First-principles data

Formula, Symmetry, Theory, Cell volume per atom [A^3/atom]
rhombohedral DyMg5CuAg3, R3m, r2SCAN meta-GGA, 19.4
tetragonal HgZnGeSe4, I-4, r2SCAN+rVV10, 25.0